First-principles data

CuAuSn, (001) film, about 13 Å thick, with Sb for the outermost Sn
functional: AM05
remark: doubtful
density of states within about 0.2 eV of the Fermi level: 0.447 states/eV per atom

CoPtSi<sub>2</sub> (P2<sub>1</sub>), (001) facet, 4.7 Å thick
functional: GGA-PBEsol
remark: doubtful
density of states within about 0.2 eV of the Fermi level: 0.514 states/eV per atom

tantalum ditelluride (P6<sub>3</sub>mc), nanosheet, 4L
functional: PBE+D3(BJ)
density of states within about 0.2 eV of the Fermi level: 0.836 states/eV per atom

L12 Fe3Ni (Pm-3m), (111) surface, 4.0 Å film
functional: vdW-DF
density of states within about 0.2 eV of the Fermi level: 1.117 states/eV per atom
spin polarisation near the Fermi level: -73.81 %
largest spin moment on one atom: 2.687 μB

B20 nickel monosilicide (P2<sub>1</sub>3)
functional: r2SCAN+rVV10
density of states within about 0.2 eV of the Fermi level: 0.311 states/eV per atom

nickel disilicide (P-3m1), (11-20) facet, 7.1 Å thick
functional: GGA-PBEsol
remark: doubtful
density of states within about 0.2 eV of the Fermi level: 0.326 states/eV per atom

RuNiGeSi (P2<sub>1</sub>/m), (001) facet, 12.9 Å thick
functional: GGA-PBE
density of states within about 0.2 eV of the Fermi level: 0.359 states/eV per atom

ordered Ta<sub>0.5</sub>Nb<sub>0.5</sub>Ru (P2/m), (100) facet, 9.0 Å thick
functional: r²SCAN
density of states within about 0.2 eV of the Fermi level: 0.509 states/eV per atom